DFT results

We ran r²SCAN on Ca2In8Bi [P4/mmm] and found that its theoretical energy band gap is 0.00 eV.
When Ti3Rh2Zn [P-3m1, #164] is calculated with r²SCAN, the electric field gradient V_zz at Rh is 2.24 ×10²¹ V/m², the η of the EFG at Rh is 0.00, the electric field gradient V_zz at Zn is -1.72 ×10²¹ V/m², the η of the EFG at Zn is 0.00, the absolute value of eQV_zz/h at the zinc nucleus is 5.06 MHz and the frequency of the uppermost Zn NQR line is 1.52 MHz.
When CaRhGeSi2 [I4mm, #107] is calculated with r²SCAN, the ε″ (interband, 3 eV) is 13 and the ε″ (interband, 5 eV) is 7.4.
We ran r²SCAN on SrRhCu2 [R-3m, #166] and found that its average net Bader charge per Sr atom is 1.39 e, its average net Bader charge per Rh atom is -0.86 e and its average net Bader charge per Cu atom is -0.27 e.
We ran r²SCAN on Cu3(PO4)2 [P21/c] and found that its valence band effective density of states N_v at room temperature is 1e+21 per cm³, its valence-band separation E_v1 − E_v2 within the VBM spin channel is 0.00 eV and its energy separation between the spin-up and spin-down valence-band maxima is 0.01 eV.
When Ti8C4N3 [C2/m, #12] is calculated with r²SCAN, the Re(ε) at 633 nm is 1.9 and the imaginary dielectric function ε_2(633 nm) is 16.
We ran r2SCAN+rVV10 on C11H14Ag2I3NS2 [P-1, #2] and found that its hole effective mass along the a axis is 1.3 mₑ.
We ran r2SCAN shifted to the HSE06 gap on Sr2CuSbS5 [Cmc21, #36] and found that its refractive index in the long-wavelength limit is 4.38, its optical dielectric constant is 19.2, its refractive index at a wavelength of 589 nm is 2.35, its Δn (long-wavelength limit) is 1.711, its refractive-index anisotropy at 589 nm is 0.338 and its absorption threshold for vertical transitions at α = 1 μm⁻¹ is 0.50 eV.
When Rb2AmO4 [I4/mmm, #139] is calculated with r²SCAN, the 4p-projected electron count per Rb site in the occupied bands is 5.9, the VBM-referenced center of mass of the occupied Rb 4p partial DOS is -10.08 eV, the 6d-projected electron count per Am site in the occupied bands is 1.6, the VBM-referenced center of mass of the occupied Am 6d partial DOS is -3.58 eV, the 5f-projected electron count per Am site in the occupied bands is 5.8 and the VBM-referenced center of mass of the occupied Am 5f partial DOS is -2.16 eV.
When LaIrPtGa5 [Imm2] is calculated with r²SCAN, the Re(ε) at 633 nm is -2.3 and the imaginary dielectric function ε_2(633 nm) is 22.
When K2CrF5 [C2/c, #15] is calculated with r2SCAN+U, the density of states effective mass for electrons is 11 mₑ, the effective density of states at the conduction band edge at room temperature is 8.6e+20 per cm³, the ΔE to next CB (same spin) is 0.80 eV, the hole DOS effective mass is 31 mₑ, the valence band effective density of states N_v at room temperature is 4.3e+21 per cm³ and the valence-band separation E_v1 − E_v2 within the VBM spin channel is 0.24 eV.
We ran HSE on Ti3Ru5P4 [Pm, #6] and found that its theoretical energy band gap is 0.00 eV.
We ran r²SCAN on PuTaO4 [P2/c, #13] and found that its electron effective mass at 16° from [101] is 5.2 mₑ, its electron effective mass at 18° from [10−1] is 18 mₑ and its conduction-band effective mass along b is 38 mₑ.
When BaSrCu2S2F2 [P4mm, #99] is calculated with r²SCAN, the Pugh's ratio B/G is 2.10, the longitudinal acoustic velocity is 4.66 km s⁻¹, the shear wave velocity is 2.51 km s⁻¹, the average sound velocity is 2.80 km s⁻¹, the T_Debye is 319 K and the minimum lattice thermal conductivity is 0.79 W/mK.
When bavsiite (BaVSi2O7) is calculated with r2SCAN+U, the valence-band separation E_v1 − E_v2 within the VBM spin channel is 1.72 eV.
When Mg3VBr8 [R-3m, #166] is calculated with r2SCAN+U+rVV10, the formation enthalpy is -1.58 eV per atom.
When C20H11Br2NO2 [P-1, #2] is calculated with r2SCAN+rVV10, the formation enthalpy is -0.03 eV per atom.
We ran HSE on ZnCr2O6 [C2/m, #12] and found that its maximum absolute local magnetic moment on Cr (atomic-sphere integration) is 0.82 μ_B and its maximum absolute local magnetic moment on O (atomic-sphere integration) is 0.12 μ_B.
We ran r2SCAN+rVV10 shifted to the HSE06 gap on K2TbYTe4 [P2/m, #10] and found that its n(589 nm, E ⊥ ab) is 2.58, its refractive index n along [100] at λ = 589 nm is 2.89 and its b-axis refractive index at 589 nm is 2.89.
We ran r2SCAN+rVV10 on CdZnTeSe [P3m1] and found that its density of states effective mass for electrons is 0.10 mₑ, its effective density of states at the conduction band edge at room temperature is 8e+17 per cm³, its energy of the next conduction band above the lowest one is 2.19 eV, its hole effective mass m_h* is 0.75 mₑ, its hole DOS effective mass is 1.4 mₑ and its valence band effective density of states N_v at room temperature is 4.2e+19 per cm³.
We ran r²SCAN on Y6ScIn3 [P21/m, #11] and found that its V/N is 28.7 Å3/atom.
When PaTl3Po4 [Cmmm, #65] is calculated with r2SCAN+rVV10, the average Bader volume of Pa is 24.4 Å^3, the average Bader volume of Tl is 33.1 Å^3 and the average Bader volume of Po is 44.7 Å^3.
When Sr2Pd4InGa3 [P-4m2] is calculated with r²SCAN, the CIELAB lightness L* is 87, the CIELAB a* (+ red, − green) is -3, the yellowness (b*) is 13 and the chroma in the CIE L*a*b* colour space is 13.
We ran r²SCAN on CaTiPt2Al [I-4m2, #119] and found that its absolute value of eQV_zz/h at the titanium nucleus is 9.35 MHz, its frequency of the uppermost Ti NQR line is 2.00 MHz, its electric field gradient V_zz at Al is 0.95 ×10²¹ V/m², its η of the EFG at Al is 0.00, its absolute value of eQV_zz/h at the aluminum nucleus is 3.36 MHz and its frequency of the uppermost Al NQR line is 1.01 MHz.